Computed values

formula  symmetry  system  functional  remark  result
Ba<sub>2</sub>Mg<sub>5</sub>Si<sub>3</sub>  P4mm, no. 99  -  MACE-MPA-0 (machine-learned potential)  -  volume 25.5 Å³ per atom
In<sub>2</sub>Ga<sub>2</sub>S<sub>3</sub>Se  -  point defect Ge<sub>Ga</sub> (next to 1 In and 3 S) in a sheet, dopant: Ge, 12.5%  r²SCAN  -  calculated width of the largest electronic gap close to E<sub>F</sub> 1.443 eV; calculated gap between the highest occupied and lowest unoccupied levels 0.000 eV
SrCuBi  P6<sub>3</sub>/mmc, no. 194  point defect Co<sub>Cu</sub>, 1 out of 8  r²SCAN  doubtful: the run may have ended in a false, metastable or unconverged electronic or spin state  energy of substitution 1.27 eV
Y2Sb  P4/nmm  -  PBEsol  -  DOS within ~0.2 eV of E<sub>F</sub> 0.787 states/eV per atom; Voigt–Reuss–Hill shear modulus 39.12 GPa; aggregate Young's modulus Y (VRH) 98.29 GPa; elastic modulus C<sub>11</sub> 105.1 GPa; elastic modulus C<sub>12</sub> 47.91 GPa; elastic modulus C<sub>13</sub> 36.96 GPa
Y2ScZn  P4mm  -  LDA  -  DOS within ~0.4 eV of E<sub>F</sub> 1.313 states/eV per atom
Mo3Ru5  P-6m2  Fe substituting for Mo (site 2 of 2), 8.33% Fe  PBEsol  -  DOS within ~0.4 eV of E<sub>F</sub> 0.941 states/eV per atom
2H-NbS<sub>2</sub>  -  point defect C<sub>S</sub>, 1 out of 16  rev-vdW-DF2  doubtful: it includes the strain energy of another functional's geometry  energy of substitution 3.18 eV
NbTa<sub>4</sub>Mo<sub>4</sub>  Imm2, no. 44  -  SevenNet-l3i5 (machine-learned potential)  -  Voigt–Reuss–Hill shear modulus 41.68 GPa; aggregate Young's modulus Y (VRH) 117.5 GPa; highest zone-center phonon frequency of the computed cell 210.2 1/cm; energy of mixing ΔE<sub>mix</sub> (reference states: NbMo<sub>8</sub> and NbTa<sub>8</sub>, both in space group I4/mmm) -114.2 meV atom⁻¹; ν (Hill average) 0.409; longitudinal acoustic velocity (polycrystalline average) 4.578 km s⁻¹
PtCu<sub>2</sub>Al(010)  C2/m, no. 12  8.3 Å thin film  r²SCAN  -  vacuum work function 4.42 eV
Cs2SnCl3Br  I4mm  (100) surface, 8.2 Å film  HSE06  -  average nearest-neighbor distance 3.012 Å; z<sub>max</sub> − z<sub>min</sub> of the slab's atomic positions 5.657 Å; minimum distance between any two atoms 2.697 Å
YInGeS<sub>4</sub>  P2<sub>1</sub>, no. 4  -  GW (G0W0 from r2SCAN)  -  calculated width of the largest electronic gap close to E<sub>F</sub> 2.965 eV; calculated gap between the highest occupied and lowest unoccupied levels 2.965 eV
Mg<sub>2</sub>GeO<sub>4</sub>  Fd-3m, no. 227  -  vdW-DF-C09  -  average electron effective mass 0.30 m₀